DFT results

Formula & Space group & System & Functional & Remark & Result \\
\hline
Cu$_6$Ni$_2$Co$_3$Rh & I4/mmm & - & HSE06 & - & theoretical band gap 0.00 eV \\
Ga$_2$Fe$_2$Ca$_2$C & C2/m & - & TM & doubtful: it includes the strain energy of another functional's geometry & formation energy -0.14 eV/atom \\
Ga$_2$Cu$_3$Ni$_3$ & Pmmm & - & MACE-MPA-0 (machine-learned potential) & - & bulk modulus 151 GPa \\
Sr2ZrIrO6 & C2/m & at p = 2 GPa & r²SCAN & - & volume 12.9 Å³/atom \\